First-principles data

La2MgO12Sr2Ti3 (P1); r2SCAN meta-GGA; volume 12.1 Å³ per atom
cubic SrVO3 (Pm-3m); DFT (PBEsol); formation energy -2.87 eV per atom